Calculations on PtSr<sub>4</sub>O<sub>6</sub> (R-3c, rhombohedral) with HSE06 hybrid DFT yield a computed VBM–CBM gap of 3.96 eV.
With r²SCAN+U, we obtain for VNiO<sub>4</sub> (C2/c, monoclinic) (element: O) an O vacancy formation energy E<sub>vac</sub> at the surface of -0.47 eV.
With r²SCAN+rVV10, we obtain for SiAs<sub>2</sub>O<sub>5</sub> (Pbcm, orthorhombic) a STH binding energy of 0.22 eV and an ε<sub>STH</sub> − ε<sub>VBM</sub> of 1.22 eV.
With r²SCAN+rVV10, we obtain for an Ir<sub>2</sub>Os(105) slab (I4/mmm, tetragonal) an electron work function of 5.26 eV.
Calculations on BaGe<sub>3</sub>O<sub>7</sub> (P2<sub>1</sub>, monoclinic) with r2SCAN meta-GGA yield a STH binding energy of 1.04 eV and an ε<sub>STH</sub> − ε<sub>VBM</sub> of 2.45 eV.
With r2SCAN meta-GGA, we obtain for Cr<sub>2</sub>Si<sub>9</sub>C<sub>9</sub>P<sub>4</sub> (R3m, rhombohedral) a ΔH<sub>f</sub> of -0.26 eV per atom.
With r²SCAN, against HSE06's band edges, we obtain for interstitial H in Zn2As2O7 (C2/c) a depth of the donor charge transition level from the CBM of 1.15 eV, an acceptor level above the VBM of 3.01 eV, a depth ΔE of the deepest defect level from the closer of E<sub>c</sub> and E<sub>v</sub> of 1.15 eV and a formation energy of H_i⁺ at the VBM relative to H<sub>2</sub> gas of -2.02 eV.
With HSE06 hybrid DFT, we obtain for Hg2ZnBeS4 (I-4, No. 82) a computed VBM–CBM gap of 2.07 eV.
With r2SCAN meta-GGA, we obtain for EuZn7Ni8(CN)32 (I222) a volume of 17.1 A^3/atom.
With r2SCAN meta-GGA, we obtain for a Bi<sub>2</sub>Ga<sub>4</sub>Co<sub>5</sub>(001) slab (C2/m, monoclinic) an electron work function of 3.95 eV.
With r2SCAN meta-GGA, we obtain for TlMgAs (P4/nmm, tetragonal) a volume of 25.6 A^3/atom.
Calculations on NaYPd6B (F-43m) with r2SCAN meta-GGA yield a density of 9.06 g/cm3, a formation energy with respect to competing phases of -32 meV per atom, an E<sub>coh</sub> per atom of 4.61 eV per atom and an electronic density of states at the Fermi level N(E<sub>F</sub>) of 0.18 per eV per atom.
Calculations on the (0001) surface of KNb12C8Se8 (P3m1) with r2SCAN meta-GGA yield a surface energy γ of 0.18 J/m2.
Calculations on the (221) face of EuBr<sub>2</sub> (europous bromide) (Pa-3, cubic) with r²SCAN+rVV10 (remark: perhaps lowered by a distortion) yield a surface energy γ of 0.36 J/m2.
Calculations on the (10-12) surface of Zr2TiC2 (P-3m1) with r²SCAN+rVV10 yield a surface energy γ of 1.98 J/m2.
With r²SCAN+U, we obtain for W<sub>4</sub>Bi<sub>11</sub>LuTe<sub>4</sub>O<sub>42</sub> (P1, triclinic) a first-stage gravimetric O<sub>2</sub> release capacity of 0.6 %.